DFT results

Task: estimate the r2SCAN on HSE06 geometries result for Sc on Zr's site next to a vacancy of O in monoclinic ZrO2 (P21/c) (charge 0, spin 1/2, on the O site with 3 Zr at a mean 2.09 Å, about C1 symmetry, nucleus: O with 4 Zr at 2.16 to 2.28 Å, 2.21 Å from the atom with the most spin) (remark: in a test radical the isotropic part was over 25% off the all-electron value).
Answer: isotropic ¹⁷O hyperfine coupling a -5.99 MHz and axial ¹⁷O hyperfine coupling b (A∥ = a + 2b) -1.35 MHz

Task: estimate the DD-PBE0 on HSE06 geometries result for Ta at the Hf position adjacent to Si at the Hf position (Ta_Hf–Si_Hf) in ferroelectric orthorhombic HfO2 (charge -2, spin 1/2, about C1 symmetry, nucleus: O with 2 Hf at 2.01 to 2.21 Å and 1 Ta at 2.09 Å, 2.09 Å from the atom with the most spin) (remark: the electron may be partly the host's own).
Answer: isotropic ¹⁷O hyperfine coupling a 3.10 MHz, axial ¹⁷O hyperfine coupling b (A∥ = a + 2b) -3.09 MHz and net spin on the atom (in its Voronoi cell) 0.032 electrons

Task: estimate the r2SCAN on HSE06 geometries result for Mg at the Al position adjacent to Mg at the Al position (Mg_Al–Mg_Al) in θ-Al2O3 (charge 0, spin 1, on the Al site with 6 O at a mean 1.93 Å and the Al site with 6 O at a mean 1.93 Å, about Ci symmetry, nucleus: O with 2 Al at 1.82 to 1.96 Å and 1 Mg at 2.13 Å, with the most spin, mean of 2 alike) (remark: in a test radical the isotropic part was over 25% off the all-electron value).
Answer: isotropic ¹⁷O hyperfine coupling a -37.7 MHz and axial ¹⁷O hyperfine coupling b (A∥ = a + 2b) -46.7 MHz